Computed values

Calculations on Cu at an interstitial site adjacent to a Ga-for-Si substitution in α-quartz silica [P3_221] (charge +1, spin 1/2, about C1 symmetry, nucleus: Si with 4 O at 1.59 to 1.64 Å, 2.82 Å from the atom with the most spin) with PBEsol on HSE06 geometries (remark: the isotropic part lacks core polarization) yield a Si-29 contact hyperfine constant of 3.79 MHz and an A_dip(²⁹Si) (A∥ = A_iso + 2A_dip) of 0.64 MHz.
Calculations on the reaction Ta-O + H2S → Ta-SH + H-O of one molecule with one Ta-O bond in amorphous phase of Ta2O5 (at one typical 2.02 Å bond of the attacked TaO6 unit, leaving O shared by 2 Ta with a bond angle of 167°, molecule adjacent prior to reaction) with r2SCAN+rVV10 (remark: a learned potential made the glass; other bonds change too) yield an interatomic distance from the attacked Ta center to the leaving-group O of 2.01 Å, a distance of the molecule's sulfur atom from the attacked tantalum atom of 3.55 Å, a distance between the S of the molecule and the transferred H of 1.34 Å and an O···H distance (leaving atom to transferred atom) of 3.14 Å.
Calculations on an O atom (bonded to C and Al, and to Hf of the surface) of intact adsorbed AlMe2(OiPr) on bare monoclinic HfO2(001) (coverage 0.95 per nm²) with r2SCAN+rVV10 (remark: the surface is metastable, as it has a lower form; at best metastable, as a reacted form is lower; a bond of the surface opens) yield an interatomic distance between bonded O and C atoms of 1.49 Å, an interatomic distance between bonded O and Al atoms of 1.90 Å, an adsorbate–surface O–Hf bond length of 2.08 Å and a height above the topmost non-hydrogen atom of the adsorbate-free surface of 1.0 Å.
With r²SCAN, we obtain for InAlP2 (P-4m2) with C on 12.5% of the Al sites (1.4×10²¹ cm⁻³) (ordered alloy, periodic array of neutral dopants, at the undoped r2SCAN lattice, site symmetry m, no spin-orbit coupling) (remark: not checked against measurements; another form is close in energy, and other methods may prefer it; the valence band edge is ill-defined) a computed band center of the minority-spin C p states within the gap relative to E_VBM of 1.50 eV, a computed minority-spin C p gap-level bottom above the VBM of 1.40 eV, a computed top of the minority-spin-channel C p defect band in the gap, referenced to the VBM of 1.56 eV, an occupation of the minority-spin C p level in the band gap of 0.0 % and a share on C of the minority-spin C p level in the gap of 31 %.